DFT results

r2SCAN run on Ni2HfSi (101) in #62 finished: r2SCAN molecular adsorption energy of H2O = -1.26 eV
r2SCAN run on Hf4ZrN4 (001) in #87 finished: r2SCAN molecular adsorption energy of H2O = -0.82 eV
r2SCAN run on Nb3Be3Ga2 (001) in #63 finished: r2SCAN molecular adsorption energy of H2O = -0.99 eV
r2SCAN run on FeGa4 (100) in #229 finished: r2SCAN molecular adsorption energy of H2O = -0.53 eV